Simulation summary

* F-modified Cl-Si(111) (originally one Cl on each top Si, 5.2 F/nm² in place of Cl), recoil ejection of SiF from the surface, 1.15 nm² cell, 0 K, one simulation of a 7.684 eV kick along the outward normal to the whole SiF unit, which is anchored by 3 Si-Si bonds and whose Si sits 2.06 Å below the top atom: r2SCAN molecular dynamics magnetic moment within the SiF's atomic spheres (at 113.58 fs) 0.20 μB